Within DD-PBE0, low-density a-InGaZnO4 (4.75 g/cm³) with interstitial H (168-atom sample no. 7, Fermi level at the conduction band minimum, against ½H2) (remark: a learned potential made the glass; not checked against measurements) is found to have a formation energy E_f at the most favorable site for charge -1, with the -1 state restricted to the hydride of -0.43 eV.
Within HSE06 (relaxed in HSE06), interstitial hydrogen in amorphous indium titanium oxide (In:Ti = 5:1) (155-atom sample no. 2, Fermi level at the conduction band minimum, against ½H2) (remark: a learned potential made the glass; not checked against measurements) is found to have a formation energy of the energetically most favourable site, charge +1 of -1.33 eV, a formation energy E_f at the most favorable site for charge -1, with the -1 state restricted to the hydride of 0.54 eV and an energy of formation at the most favourable site as a hydroxyl group with two neighbouring trapped electrons (charge -1) of -0.44 eV.
interstitial hydrogen in amorphous indium hafnium oxide (In:Hf = 5:1) (155-atom sample no. 1, Fermi level at the conduction band minimum, against ½H2) was studied in HSE (remark: a learned potential made the glass; not checked against measurements), where its formation energy of the energetically most favourable site, charge +1 equals -1.14 eV, its formation energy E_f at the most favorable site for charge -1, with the -1 state restricted to the hydride equals 1.01 eV and its energy of formation at the most favourable site as a hydroxyl group with two neighbouring trapped electrons (charge -1) equals 0.19 eV.
Within HSE, a-In-Ga-Sn-O (In:Ga:Sn = 4:1:1) containing an H_i defect (155-atom sample no. 2, Fermi level at the conduction band minimum, against ½H2) (remark: a learned potential made the glass; not checked against measurements) is found to have a formation energy of the energetically most favourable site, charge +1 of -1.48 eV and a formation energy E_f at the most favorable site for charge -1, with the -1 state restricted to the hydride of 0.78 eV.